First-principles data

Task: estimate the MACE-MPA-0 (machine-learned potential) result for Ni₆ScC₂Te₂ (Pm) (+1.2% isotropic strain within the (100) plane).
Answer: strain energy Es 1.181 meV/atom and avg. in-plane stress (+ = tension) 1.100 GPa

Task: estimate the PBEsol result for PbSnSi₂Ge₄ (I4̄) (-2% isotropic strain within the (001) plane).
Answer: strain energy Es 7.009 meV/atom and avg. in-plane stress (+ = tension) -2.252 GPa

Q: What does r2SCAN give for Pb₂SiSe₄ (P2₁/c) (ε_[001] = +1%, uniaxial)?
A: The strain energy Es is 0.174 meV/atom and the applied uniaxial stress (σ > 0 for tension) is 0.201 GPa.

Task: estimate the PBE+D3(BJ) result for Sn2GeSiO8 (Cmm2) (-3% uniaxial strain along [001]).
Answer: strain energy Es 11.69 meV/atom and applied uniaxial stress (σ > 0 for tension) -12.04 GPa